* HfLuGe4 in Pm, no. 6: PBEsol (remark: doubtful: it relaxed to a cell whose proportions differ from the given one's by over 8%) θD from the mean sound velocity 339.8 K
* AlGa5P2As4 in R3, no. 146, uniaxial [1-100] strain of +2.4%: r2SCAN+D3(BJ) calculated energy band gap 1.06 eV
* ZnZrMg in P4/nmm, no. 129, biaxially strained by +2.4% in the (001) plane: HSE06 lowest zone-centre optic mode frequency (negative when imaginary) 90.48 cm⁻¹
* Sn2GeSi in P3m1: r²SCAN (remark: without LO-TO splitting) top zone-centre optical mode 430 cm⁻¹
* Ca3SeC3 in P-6m2, no. 187, biaxially strained by -1% in the (0001) plane: DD-RSH-CAM calculated energy band gap 2.33 eV
* ordered In0.5Ga0.5As in Cm, no. 8: r²SCAN (remark: without LO-TO splitting) top zone-centre optical mode 249 cm⁻¹
* WLiRbO4 in I-4, no. 82: mBJ calculated smallest direct gap 6.585 eV
* K2CdZrO4 in I-4: HSE06 (remark: doubtful: it relaxed to a cell whose proportions differ from the given one's by over 8%) E_form -2.12 eV/atom
* Zn2Pt2LaSr in P-3m1, no. 164: HSE06 (remark: doubtful) average DOS within approximately ±0.2 eV of the Fermi level 0.574 states/eV per atom
* Cu3BiS4 in I-42m: r2SCAN+SOC average DOS within approximately ±0.2 eV of the Fermi level 0.599 states/eV per atom
* V2BiScO8 in I-4m2, no. 119: PET-OMat-S (machine-learned potential) polycrystalline shear modulus in the Voigt-Reuss-Hill approximation 42.21 GPa, isotropic Young's modulus in the Voigt–Reuss–Hill (VRH) scheme 113.9 GPa, maximum zone-centre phonon frequency ω_max of the modelled cell 878.8 cm⁻¹, energy relative to the composition-weighted average of BiVO4 and ScVO4 in their I41/amd forms 30.32 meV per atom, Hill-averaged Poisson ratio 0.349, longitudinal sound speed in the polycrystalline material 6.072 km s⁻¹
* MnCsAs in P4/nmm, no. 129: PBEsol+DMFT (remark: not the ground state) maximum long-time d-shell magnetic moment in the paramagnetic phase 3.037 Bohr magnetons, largest equal-time local magnetic moment of any d shell 3.329 Bohr magnetons
* ordered LaTa0.5Nb1.5Au2 in C222, no. 21: r²SCAN (remark: without LO-TO splitting) top zone-centre optical mode 187 cm⁻¹
* Ti6Nb4CoPd in I4/mmm, +1% biaxial strain in the (110) plane: r²SCAN lowest zone-centre optic mode frequency (negative when imaginary) -58.10 cm⁻¹
* SnRhV in F-43m, no. 216: LDA mean atomic volume 17.4 A^3/atom
* In2Al2NP3 in C2: HSE06 calculated energy band gap 1.33 eV